Computed values

When tetragonal Li$_{2}$GaAlO$_{4}$ (lithium gallium aluminum oxide) (I$\bar{4}$) is calculated with MACE-MPA-0 (machine-learned potential), the elastic modulus C$_{44}$ is 85.65 GPa, the Poisson's ratio (Hill) is 0.256, the longitudinal sound velocity v$_{l}$ (polycrystalline) is 6.877 km/s, the v$_{t}$ (polycrystal) is 3.941 km/s and the elastic-constant Debye temperature T$_{D}$ is 588.0 K. When rhombohedral LiScAlBiO$_{6}$ (R3) is calculated with MACE-MPA-0+D3(BJ) (machine-learned potential), the elastic modulus C$_{44}$ is 65.67 GPa, the highest phonon frequency at q = 0 for the cell used in the calculation is 646.9 cm⁻¹, the enthalpy of mixing ΔH$_{mix}$ from the R3 end members LiSc$_{2}$BiO$_{6}$ and LiAl$_{2}$BiO$_{6}$ is 23.98 meV atom⁻¹, the Poisson's ratio (Hill) is 0.290, the longitudinal sound velocity v$_{l}$ (polycrystalline) is 6.214 km/s and the v$_{t}$ (polycrystal) is 3.380 km/s. When rhombohedral BaLaNO (R3m) is calculated with PET-OMat-S (machine-learned potential) (remark: doubtful: the cell is unstable against strain in DFT), the elastic modulus C$_{44}$ is 16.86 GPa, the Poisson's ratio (Hill) is 0.393, the longitudinal sound velocity v$_{l}$ (polycrystalline) is 4.201 km/s, the v$_{t}$ (polycrystal) is 1.764 km/s and the elastic-constant Debye temperature T$_{D}$ is 217.8 K. When tetragonal SrRuP (strontium ruthenium phosphide) (P4/nmm) is calculated with MACE-MPA-0 (machine-learned potential), the elastic modulus C$_{44}$ is 17.20 GPa, the Poisson's ratio (Hill) is 0.260, the longitudinal sound velocity v$_{l}$ (polycrystalline) is 4.365 km/s, the v$_{t}$ (polycrystal) is 2.486 km/s and the elastic-constant Debye temperature T$_{D}$ is 283.7 K. When OsAgO4 (I-4) is calculated with MACE-MPA-0 (machine-learned potential) (remark: doubtful: it relaxed to a cell whose proportions differ from the given one's by over 8%), the elastic modulus C$_{44}$ is 8.27 GPa, the Poisson's ratio (Hill) is 0.352, the longitudinal sound velocity v$_{l}$ (polycrystalline) is 1.989 km/s, the v$_{t}$ (polycrystal) is 0.949 km/s and the elastic-constant Debye temperature T$_{D}$ is 111.1 K. We ran PET-OMAD-S (machine-learned potential) on trigonal Hg$_{2}$Zn$_{4}$SeTe$_{5}$ (P3m1) and found that its elastic modulus C$_{44}$ is 16.25 GPa, its Poisson's ratio (Hill) is 0.327, its longitudinal sound velocity v$_{l}$ (polycrystalline) is 3.282 km/s, its v$_{t}$ (polycrystal) is 1.665 km/s and its elastic-constant Debye temperature T$_{D}$ is 180.6 K. We ran PBEsol on tetragonal In$_{2}$SbBi (P$\bar{4}$m2) and found that its elastic modulus C$_{44}$ is 22.20 GPa, its Poisson's ratio (Hill) is 0.309, its longitudinal sound velocity v$_{l}$ (polycrystalline) is 3.102 km/s, its v$_{t}$ (polycrystal) is 1.629 km/s and its elastic-constant Debye temperature T$_{D}$ is 163.9 K. We ran LDA on Hg2ZnSeTe2 (I-4m2) and found that its elastic modulus C$_{44}$ is 24.66 GPa, its Poisson's ratio (Hill) is 0.350, its longitudinal sound velocity v$_{l}$ (polycrystalline) is 3.184 km/s, its v$_{t}$ (polycrystal) is 1.530 km/s and its elastic-constant Debye temperature T$_{D}$ is 165.3 K. When rhombohedral ordered Cd$_{0.25}$Mg$_{0.75}$O (R3m) is calculated with PET-OMat-S (machine-learned potential), the elastic modulus C$_{44}$ is 35.35 GPa, the Poisson's ratio (Hill) is 0.327, the longitudinal sound velocity v$_{l}$ (polycrystalline) is 6.436 km/s, the v$_{t}$ (polycrystal) is 3.263 km/s and the elastic-constant Debye temperature T$_{D}$ is 458.7 K. We ran PET-OMat-S (machine-learned potential) on trigonal NbMoGe$_{2}$ (niobium molybdenum germanide) (P3m1) and found that its elastic modulus C$_{44}$ is 145.1 GPa and its Poisson's ratio (Hill) is 0.353. When tetragonal Rb$_{2}$NaLiTe$_{2}$ (rubidium sodium lithium telluride) (P$\bar{4}$m2) is calculated with PET-OMat-S (machine-learned potential), the elastic modulus C$_{44}$ is 7.59 GPa, the Poisson's ratio (Hill) is 0.273, the longitudinal sound velocity v$_{l}$ (polycrystalline) is 2.838 km/s, the v$_{t}$ (polycrystal) is 1.587 km/s and the elastic-constant Debye temperature T$_{D}$ is 159.4 K. We ran PBEsol on rhombohedral Ga$_{4}$Al$_{3}$P$_{3}$Sb$_{4}$ (R3m) and found that its elastic modulus C$_{44}$ is 30.95 GPa, its Poisson's ratio (Hill) is 0.269, its estimated Vickers hardness (empirical correlation) is 5.089 GPa, its longitudinal sound velocity v$_{l}$ (polycrystalline) is 4.893 km/s, its v$_{t}$ (polycrystal) is 2.749 km/s and its elastic-constant Debye temperature T$_{D}$ is 311.5 K.